Calculated properties

Se1 Te1 W1 (P3̄m1, No. 164), P-3m1 order with 14% unlike pairs; LDA (remark: doubtful: it includes the strain energy of another functional's geometry); energy relative to the P6̄m2 ordering with 0% unlike pairs: -0.473 meV atom⁻¹